First-principles data

Calculations on lanthanum manganese iron oxide (LaMnFeO5) (Pbam) with r2SCAN+U yield a gap slope with pressure of 0.8 meV/GPa, a theoretical gap slope with log volume of -0.14 eV, a log moment slope with log volume of 0.32 and a hydrostatic bulk modulus of 173 GPa.